- Ga₂BAl₃N₆ (space group P31m): HSE06@PBE theoretical electronic band gap 4.8 eV
- Na₂Br₃ (space group R3̄c): PET-MAD-S 1.6 (machine-learned potential) formation energy from the elements -1.3 eV/atom
- Sc₂V₂CoCu (space group P4/mmm): DFT-PBEsol magnetization M 0.1 μB/atom
- ordered Ba₀.₅Sr₀.₅MoO₃ (space group P4/mmm), -3.6% biaxial strain parallel to (001): PW91 density of states within about 0.2 eV of the Fermi energy 0.344 states/eV per atom